First-principles data

At the DFT (r2SCAN) level, Ag2PdCr2S6 [C2/m] shows a S 3p PDOS per atom integrated over occupied states of 4.6 and a DOS-weighted average of E − E_VBM over occupied S 3p states of -3.04 eV.
According to DFT (r2SCAN), Np₃P₄ [#220] has a Np 6d PDOS per atom integrated over occupied states of 2.6, a Np 5f PDOS per atom integrated over occupied states of 4.0, a DOS-weighted average of E − E_VBM over occupied Np 5f states of -0.99 eV, a P 3p PDOS per atom integrated over occupied states of 3.4 and a DOS-weighted average of E − E_VBM over occupied P 3p states of -2.35 eV.
At the DFT (r2SCAN) level, Pd₂PtAl [#140] shows a Pd 4d PDOS per atom integrated over occupied states of 9.3, a mean energy of the filled palladium 4d states measured from the Fermi level of -2.98 eV, a Pt 5d PDOS per atom integrated over occupied states of 9.1, a mean energy of the filled platinum 5d states measured from the Fermi level of -3.11 eV, an Al 3p PDOS per atom integrated over occupied states of 2.0 and a mean energy of the filled aluminum 3p states measured from the Fermi level of -4.18 eV.
At the r2SCAN+rVV10 level, LiSnCl₃ [#161] shows a Sn 5s PDOS per atom integrated over occupied states of 1.9, a DOS-weighted average of E − E_VBM over occupied Sn 5s states of -4.00 eV, a Sn 5p PDOS per atom integrated over occupied states of 1.4, a Cl 3p PDOS per atom integrated over occupied states of 5.5 and a DOS-weighted average of E − E_VBM over occupied Cl 3p states of -2.03 eV.
At the DFT (r2SCAN) level, Ba₄AuSi₂₂ [#40] shows a Ba 5p PDOS per atom integrated over occupied states of 6.0, a mean energy of the filled barium 5p states measured from the Fermi level of -14.54 eV, an Au 5d PDOS per atom integrated over occupied states of 9.6, a mean energy of the filled gold 5d states measured from the Fermi level of -5.80 eV, a Si 3p PDOS per atom integrated over occupied states of 3.0 and a mean energy of the filled silicon 3p states measured from the Fermi level of -4.52 eV.
According to r2SCAN+rVV10, La₄Bi₃Se [#13] has a La 5d PDOS per atom integrated over occupied states of 2.0, a La 4f PDOS per atom integrated over occupied states of 0.2, a mean energy of the filled lanthanum 4f states measured from the Fermi level of -1.84 eV, a Bi 6s PDOS per atom integrated over occupied states of 1.6, a mean energy of the filled bismuth 6s states measured from the Fermi level of -10.76 eV and a Bi 6p PDOS per atom integrated over occupied states of 3.7.
According to r2SCAN+U+rVV10, KSrCrCl₆ [#163] has a K 3p PDOS per atom integrated over occupied states of 6.0, a DOS-weighted average of E − E_VBM over occupied K 3p states of -11.22 eV, a Cr 3d PDOS per atom integrated over occupied states of 4.4, a DOS-weighted average of E − E_VBM over occupied Cr 3d states of -1.81 eV, a Cl 3p PDOS per atom integrated over occupied states of 5.6 and a DOS-weighted average of E − E_VBM over occupied Cl 3p states of -1.41 eV.
At the DFT (r2SCAN) level, Sc₂Mg₂Cu₂AuZn [#115] shows a Sc 3d PDOS per atom integrated over occupied states of 2.2, a mean energy of the filled scandium 3d states measured from the Fermi level of -1.82 eV, a Cu 3d PDOS per atom integrated over occupied states of 9.8, a mean energy of the filled copper 3d states measured from the Fermi level of -3.04 eV, an Au 5d PDOS per atom integrated over occupied states of 9.6 and a mean energy of the filled gold 5d states measured from the Fermi level of -5.33 eV.
At the DFT (r2SCAN) level, Ac4O2Se3F2 [P-3m1] shows an Ac 6d PDOS per atom integrated over occupied states of 1.3, a DOS-weighted average of E − E_VBM over occupied Ac 6d states of -2.50 eV, an Ac 5f PDOS per atom integrated over occupied states of 0.4, a DOS-weighted average of E − E_VBM over occupied Ac 5f states of -2.17 eV, an O 2p PDOS per atom integrated over occupied states of 4.7 and a DOS-weighted average of E − E_VBM over occupied O 2p states of -2.00 eV.
According to r2SCAN+rVV10, C₅H₉ErN₂O₈ [#20] has a C 2p PDOS per atom integrated over occupied states of 2.0, a DOS-weighted average of E − E_VBM over occupied C 2p states of -5.55 eV, an O 2p PDOS per atom integrated over occupied states of 4.7 and a DOS-weighted average of E − E_VBM over occupied O 2p states of -2.63 eV.
At the r2SCAN+rVV10 level, Rb2CaCuCl5 [Cmc21] shows a Rb 4p PDOS per atom integrated over occupied states of 6.0, a DOS-weighted average of E − E_VBM over occupied Rb 4p states of -10.77 eV, a Cu 3d PDOS per atom integrated over occupied states of 9.9, a DOS-weighted average of E − E_VBM over occupied Cu 3d states of -0.71 eV, a Cl 3p PDOS per atom integrated over occupied states of 5.7 and a DOS-weighted average of E − E_VBM over occupied Cl 3p states of -3.82 eV.
According to DFT (r2SCAN), LaNiZn2 [Cmcm] has a La 5d PDOS per atom integrated over occupied states of 2.8, a mean energy of the filled lanthanum 5d states measured from the Fermi level of -2.40 eV, a La 4f PDOS per atom integrated over occupied states of 0.2, a mean energy of the filled lanthanum 4f states measured from the Fermi level of -1.47 eV, a Ni 3d PDOS per atom integrated over occupied states of 9.0 and a mean energy of the filled nickel 3d states measured from the Fermi level of -1.89 eV.
According to DFT (r2SCAN), Lu(IO3)3 [P21/c] has an O 2p PDOS per atom integrated over occupied states of 4.9 and a DOS-weighted average of E − E_VBM over occupied O 2p states of -2.16 eV.
According to DFT (r2SCAN), Sr₂Pd(OH)₈ [#14] has a Pd 4d PDOS per atom integrated over occupied states of 7.9, a DOS-weighted average of E − E_VBM over occupied Pd 4d states of -3.21 eV, an O 2p PDOS per atom integrated over occupied states of 5.0, a DOS-weighted average of E − E_VBM over occupied O 2p states of -2.61 eV, a H 1s PDOS per atom integrated over occupied states of 0.3 and a DOS-weighted average of E − E_VBM over occupied H 1s states of -5.40 eV.
At the DFT (r2SCAN) level, Na₃CmV₂O₈ [#14] shows an O 2p PDOS per atom integrated over occupied states of 4.9 and a DOS-weighted average of E − E_VBM over occupied O 2p states of -2.63 eV.
According to DFT (r2SCAN), LaAg₆F₁₂ [#148] has a F 2p PDOS per atom integrated over occupied states of 5.6 and a DOS-weighted average of E − E_VBM over occupied F 2p states of -3.81 eV.